Relaxed structures from a DFT study of InAs (F-43m); in tension along [221]

They can include metastable forms, forms that only their symmetry keeps from distorting, and reference structures, such as a clean host or a free molecule. Many lattices were held, and may come from another functional.

The crystal (InAs), relaxed in r2SCAN with its tensile strain held at 1% and its other strains free:
{"group": "Cm", "cell": {"a": 7.467, "b": 4.316, "c": 4.361, "beta": 125.36}, "sites": [["As", "2a", 0.2509, 0.5, 0.2515], ["In", "2a", 0.4991, 0.5, 0.9985]]}

The crystal (InAs), relaxed in r2SCAN with its tensile strain held at 2.5% and its other strains free:
{"group": "Cm", "cell": {"a": 7.438, "b": 4.313, "c": 4.422, "beta": 125.52}, "sites": [["As", "2a", 0.2519, 0.5, 0.2536], ["In", "2a", 0.4981, 0.5, 0.9964]]}

The crystal (InAs), relaxed in r2SCAN with its tensile strain held at 5% and its other strains free:
{"group": "Cm", "cell": {"a": 7.399, "b": 4.308, "c": 4.526, "beta": 125.9}, "sites": [["As", "2a", 0.2538, 0.5, 0.2567], ["In", "2a", 0.4962, 0.5, 0.9933]]}

The crystal (InAs), relaxed in r2SCAN with its tensile strain held at 7.5% and its other strains free:
{"group": "Cm", "cell": {"a": 7.366, "b": 4.308, "c": 4.634, "beta": 126.45}, "sites": [["As", "2a", 0.2554, 0.5, 0.2587], ["In", "2a", 0.4946, 0.5, 0.9913]]}

The crystal (InAs), relaxed in r2SCAN with its tensile strain held at 10% and its other strains free:
{"group": "Cm", "cell": {"a": 7.34, "b": 4.304, "c": 4.745, "beta": 127.14}, "sites": [["As", "2a", 0.257, 0.5, 0.2604], ["In", "2a", 0.493, 0.5, 0.9896]]}

The crystal (InAs), relaxed in r2SCAN with its tensile strain held at 12.5% and its other strains free:
{"group": "Cm", "cell": {"a": 7.312, "b": 4.308, "c": 4.858, "beta": 127.91}, "sites": [["As", "2a", 0.2585, 0.5, 0.2616], ["In", "2a", 0.4915, 0.5, 0.9884]]}

The crystal (InAs), relaxed in r2SCAN with its tensile strain held at 15% and its other strains free:
{"group": "Cm", "cell": {"a": 7.292, "b": 4.31, "c": 4.975, "beta": 128.84}, "sites": [["As", "2a", 0.2601, 0.5, 0.2621], ["In", "2a", 0.4899, 0.5, 0.9879]]}

The crystal (InAs), relaxed in r2SCAN with its tensile strain held at 17.5% and its other strains free:
{"group": "Cm", "cell": {"a": 7.263, "b": 4.318, "c": 5.09, "beta": 129.77}, "sites": [["As", "2a", 0.2615, 0.5, 0.2625], ["In", "2a", 0.4885, 0.5, 0.9875]]}

The crystal (InAs), relaxed in r2SCAN with its tensile strain held at 22.5% and its other strains free:
{"group": "Cm", "cell": {"a": 7.218, "b": 4.332, "c": 5.324, "beta": 131.89}, "sites": [["As", "2a", 0.2645, 0.5, 0.2608], ["In", "2a", 0.4855, 0.5, 0.9892]]}

The crystal (InAs), relaxed in r2SCAN with its tensile strain held at 25% and its other strains free:
{"group": "Cm", "cell": {"a": 7.255, "b": 4.33, "c": 5.416, "beta": 131.63}, "sites": [["As", "2a", 0.2617, 0.5, 0.2482], ["In", "2a", 0.4883, 0.5, 0.0018]]}

The crystal (InAs), relaxed in r2SCAN with its tensile strain held at 20% and its other strains free:
{"group": "Cm", "cell": {"a": 7.242, "b": 4.324, "c": 5.207, "beta": 130.8}, "sites": [["As", "2a", 0.2629, 0.5, 0.2616], ["In", "2a", 0.4871, 0.5, 0.9884]]}

The crystal (InAs), relaxed in PBEsol with its tensile strain held at 1% and its other strains free:
{"group": "Cm", "cell": {"a": 7.437, "b": 4.3, "c": 4.344, "beta": 125.36}, "sites": [["As", "2a", 0.2509, 0.5, 0.2516], ["In", "2a", 0.4991, 0.5, 0.9984]]}

The crystal (InAs), relaxed in PBEsol with its tensile strain held at 2.5% and its other strains free:
{"group": "Cm", "cell": {"a": 7.409, "b": 4.296, "c": 4.405, "beta": 125.54}, "sites": [["As", "2a", 0.2521, 0.5, 0.2538], ["In", "2a", 0.4979, 0.5, 0.9962]]}

The crystal (InAs), relaxed in PBEsol with its tensile strain held at 5% and its other strains free:
{"group": "Cm", "cell": {"a": 7.367, "b": 4.291, "c": 4.509, "beta": 125.93}, "sites": [["As", "2a", 0.254, 0.5, 0.2569], ["In", "2a", 0.496, 0.5, 0.9931]]}

The crystal (InAs), relaxed in PBEsol with its tensile strain held at 7.5% and its other strains free:
{"group": "Cm", "cell": {"a": 7.331, "b": 4.289, "c": 4.617, "beta": 126.51}, "sites": [["As", "2a", 0.2557, 0.5, 0.2593], ["In", "2a", 0.4943, 0.5, 0.9907]]}

The crystal (InAs), relaxed in PBEsol with its tensile strain held at 10% and its other strains free:
{"group": "Cm", "cell": {"a": 7.299, "b": 4.288, "c": 4.727, "beta": 127.17}, "sites": [["As", "2a", 0.2575, 0.5, 0.2614], ["In", "2a", 0.4925, 0.5, 0.9886]]}

The crystal (InAs), relaxed in PBEsol with its tensile strain held at 12.5% and its other strains free:
{"group": "Cm", "cell": {"a": 7.27, "b": 4.291, "c": 4.842, "beta": 128.05}, "sites": [["As", "2a", 0.2593, 0.5, 0.2628], ["In", "2a", 0.4907, 0.5, 0.9872]]}

The crystal (InAs), relaxed in PBEsol with its tensile strain held at 15% and its other strains free:
{"group": "Cm", "cell": {"a": 7.234, "b": 4.297, "c": 4.956, "beta": 128.98}, "sites": [["As", "2a", 0.2611, 0.5, 0.2643], ["In", "2a", 0.4889, 0.5, 0.9857]]}

The crystal (InAs), relaxed in PBEsol with its tensile strain held at 17.5% and its other strains free:
{"group": "Cm", "cell": {"a": 7.201, "b": 4.305, "c": 5.077, "beta": 130.2}, "sites": [["As", "2a", 0.2631, 0.5, 0.2654], ["In", "2a", 0.4869, 0.5, 0.9846]]}

The crystal (InAs), relaxed in PBEsol with its tensile strain held at 21.25% and its other strains free:
{"group": "Cm", "cell": {"a": 7.023, "b": 4.317, "c": 5.032, "beta": 131.25}, "sites": [["As", "2a", 0.4956, 0, 0.7208], ["In", "2a", 0.0044, 0, 0.0292]]}

The crystal (InAs), relaxed in PBEsol with its tensile strain held at 20.62% and its other strains free:
{"group": "Cm", "cell": {"a": 7.09, "b": 4.319, "c": 5.204, "beta": 132.46}, "sites": [["As", "2a", 0.4971, 0, 0.7273], ["In", "2a", 0.0029, 0, 0.0227]]}

The crystal (InAs), relaxed in PBEsol with its tensile strain held at 18.84% and its other strains free:
{"group": "Cm", "cell": {"a": 7.15, "b": 4.312, "c": 5.147, "beta": 131.23}, "sites": [["As", "2a", 0.2656, 0.5, 0.2682], ["In", "2a", 0.4844, 0.5, 0.9818]]}

The crystal (InAs), relaxed in PBEsol with its tensile strain held at 19.52% and its other strains free:
{"group": "Cm", "cell": {"a": 7.132, "b": 4.314, "c": 5.184, "beta": 131.79}, "sites": [["As", "2a", 0.2669, 0.5, 0.2695], ["In", "2a", 0.4831, 0.5, 0.9805]]}

The crystal (InAs), relaxed in PBEsol with its tensile strain held at 20% and its other strains free:
{"group": "Cm", "cell": {"a": 7.114, "b": 4.316, "c": 5.213, "beta": 132.36}, "sites": [["As", "2a", 0.2684, 0.5, 0.2713], ["In", "2a", 0.4816, 0.5, 0.9787]]}

The crystal (InAs), relaxed in RPBE with its tensile strain held at 1% and its other strains free:
{"group": "Cm", "cell": {"a": 7.644, "b": 4.42, "c": 4.463, "beta": 125.31}, "sites": [["As", "2a", 0.2506, 0.5, 0.2513], ["In", "2a", 0.4994, 0.5, 0.9987]]}

The crystal (InAs), relaxed in RPBE with its tensile strain held at 2.5% and its other strains free:
{"group": "Cm", "cell": {"a": 7.62, "b": 4.418, "c": 4.526, "beta": 125.49}, "sites": [["As", "2a", 0.2516, 0.5, 0.2531], ["In", "2a", 0.4984, 0.5, 0.9969]]}

The crystal (InAs), relaxed in RPBE with its tensile strain held at 5% and its other strains free:
{"group": "Cm", "cell": {"a": 7.59, "b": 4.411, "c": 4.631, "beta": 125.8}, "sites": [["As", "2a", 0.2532, 0.5, 0.2556], ["In", "2a", 0.4968, 0.5, 0.9944]]}

The crystal (InAs), relaxed in RPBE with its tensile strain held at 7.5% and its other strains free:
{"group": "Cm", "cell": {"a": 7.565, "b": 4.407, "c": 4.74, "beta": 126.26}, "sites": [["As", "2a", 0.2546, 0.5, 0.2573], ["In", "2a", 0.4954, 0.5, 0.9927]]}

The crystal (InAs), relaxed in RPBE with its tensile strain held at 10% and its other strains free:
{"group": "Cm", "cell": {"a": 7.543, "b": 4.408, "c": 4.851, "beta": 126.77}, "sites": [["As", "2a", 0.2557, 0.5, 0.2582], ["In", "2a", 0.4943, 0.5, 0.9918]]}

The crystal (InAs), relaxed in RPBE with its tensile strain held at 12.5% and its other strains free:
{"group": "Cm", "cell": {"a": 7.524, "b": 4.407, "c": 4.962, "beta": 127.33}, "sites": [["As", "2a", 0.2567, 0.5, 0.2587], ["In", "2a", 0.4933, 0.5, 0.9913]]}

The crystal (InAs), relaxed in RPBE with its tensile strain held at 15% and its other strains free:
{"group": "Cm", "cell": {"a": 7.508, "b": 4.41, "c": 5.074, "beta": 127.96}, "sites": [["As", "2a", 0.2575, 0.5, 0.2581], ["In", "2a", 0.4925, 0.5, 0.9919]]}

The crystal (InAs), relaxed in RPBE with its tensile strain held at 20% and its other strains free:
{"group": "Cm", "cell": {"a": 7.493, "b": 4.413, "c": 5.278, "beta": 128.37}, "sites": [["As", "2a", 0.2569, 0.5, 0.2499], ["In", "2a", 0.4931, 0.5, 0.0001]]}

The crystal (InAs), relaxed in RPBE with its tensile strain held at 17.5% and its other strains free:
{"group": "Cm", "cell": {"a": 7.495, "b": 4.411, "c": 5.178, "beta": 128.26}, "sites": [["As", "2a", 0.2576, 0.5, 0.2551], ["In", "2a", 0.4924, 0.5, 0.9949]]}
